{"compound": "Ir(111) with a quarter monolayer of O adsorbed at fcc hollows in a (2×2) pattern", "system": "In atom (bonded to 3 C, and to 3 Ir of the surface) of intact adsorbed InMe3, coverage 0.98 × 10¹⁴ cm⁻²", "method": "RPBE ΔSCF on r2SCAN+rVV10 geometries", "remark": "its lab check passed, but had no case like this; its calibration, in a metal, may not carry over; at best metastable, as a reacted form is lower", "E_B(In 3d5/2) (E_F = 0, calibrated to one experimental line) [eV]": 442.60}
{"compound": "anti-aligned bilayer SnSe₂ under interlayer sliding (initial stacking AbC AcB, final stacking AbC BaC)", "system": "at 2 GPa vertical pressure, sites listed from the bottom up, capitals for anions", "method": "r2SCAN+rVV10", "remark": "not checked against measurements", "2D elastic stiffness constant C11 of the monolayer [N/m]": 70.6, "2D elastic stiffness constant C12 of the monolayer [N/m]": 17.3}
{"compound": "the reaction Ru(acac)2(CO)2(g) + 6 Zn(C2H5)2(g) → Ru(s) + 6 Zn(g) + 15 C2H4(g) + 6 CO(g) + 7 H2(g)", "system": "acac: acetylacetonate", "method": "CCSD(T) with measured sublimation enthalpies", "reaction enthalpy ΔH at T = 298 K [eV]": 18.81}
{"compound": "hydrogen-free silicon oxycarbide glass with 9 atomic percent carbon (simulated as Si₄₂C₁₀O₆₄)", "system": "reaction Si-C + HF → Si-F + H-C of one molecule with one Si-C bond, at one 2.05 Å Si–C bond selected for a low transition-state energy, attacked Si coordinated by 2 O and 2 C, leaving C by 4 Si at 100°, 101° and 113° to that bond", "method": "PBE0-D3(BJ) on r2SCAN+rVV10 geometries", "remark": "not checked against measurements; the glass is a bond-switching model", "pre-reactive complex energy relative to the separated reactants (free molecule and empty glass) [eV]": -0.35}